DFT-r2SCAN predicts that a (010) slab of IrSi (iridium monosilicide) [P21/c] (thickness t = 6.8 Å) has a mean nearest-neighbour distance of 2.368 angstrom, a distance between the top and bottom atomic planes of the slab of 5.087 angstrom and a shortest nearest-neighbor distance of 2.303 angstrom.
DFT-HSE06 gives a neutral vacant Ag site (Va_{Ag}) (site 1 of 3) in MgAg3 [C2/m] (32-atom simulation cell) a mean density of states in a window of roughly ±0.4 eV centred on E_F of 0.223 states/eV per atom.
DFT-r2SCAN predicts that Sn substituting for In (next to 3 As and 1 P) in In2Ga3PAs4 [Cm] (1 in 6) (remark: doubtful) has a substitutional energy of 1.37 eV.
DFT-HSE06 gives a (100) slab of SrCrMn2F8 [Cmmm] (thickness t = 7.0 Å) (remark: not the ground state) a magnetic moment of 1.17 μB per atom.
DFT-HSE06 gives a neutral vacant Sn site (Va_{Sn}) (site 2 of 7) in ordered Sn0.4375Ge0.5625 [P3m1] (48-atom simulation cell) a calculated HOMO-LUMO energy gap ΔE_HL of 0.000 eV.
DFT-PBEsol gives TiMnIrSn [F-43m] an isotropic shear modulus μ (Hill approximation) of 102.9 GPa, a Young's modulus (Voigt–Reuss–Hill average) of 267.1 GPa, a stiffness matrix element C11 of 346.8 GPa, a stiffness matrix element C12 of 157.4 GPa and a stiffness matrix element C44 of 108.8 GPa.
DFT-r2SCAN predicts that a (10-11) slab of LaY4Al2 [R-3m] (thickness t = 13.5 Å) has a mean density of states in a window of roughly ±0.2 eV centred on E_F of 1.281 states/eV per atom.
DFT-r2SCAN gives a (100) slab of Sc4Ge2O [I4/mmm] (thickness t = 6.2 Å) a mean density of states in a window of roughly ±0.2 eV centred on E_F of 0.918 states/eV per atom.